r²SCAN+rVV10 predicts that a Pt cluster of 3 atoms on the Si(111) surface, each top Si site bearing a single CH<sub>3</sub> (lowest form found, unreacted with the surface) (remark: this method missed its lab check; may include a change of the surface itself; rests on an intact structure that is metastable against reacting with the surface) has an energy per atom relative to the bulk metal of 2.79 eV and an energy released per atom on forming the adsorbed cluster from free gas-phase atoms (positive if exothermic) of 3.32 eV.
rev-vdW-DF2 predicts that the Rh_3 cluster on α-cristobalite SiO<sub>2</sub>(101) (2.4 OSiMe3/nm², 2.4 OH/nm²) (lowest form found, unreacted with the surface) (remark: the same calculation in r2SCAN+rVV10 missed its lab check; may include a change of the surface itself; an atom lies within the surface; rests on an intact structure that is metastable against reacting with the surface; the flat form isn't level) has an energy per atom relative to the bulk metal of 3.23 eV and an energy released per atom on forming the adsorbed cluster from free gas-phase atoms (positive if exothermic) of 2.89 eV.